[PET-OMAD-S (machine-learned potential)] orthorhombic Rb2Cs2Au8As3P [C222] (remark: doubtful: it relaxed to a cell whose proportions differ from the given one's by over 8%): transverse acoustic velocity vT in polycrystalline form = 0.793 km/s, Debye temperature derived from elastic moduli = 84.82 K
[r²SCAN] monoclinic Ag2Al2SO3 [C2]: transverse acoustic velocity vT in polycrystalline form = 2.360 km/s, Debye temperature derived from elastic moduli = 324.2 K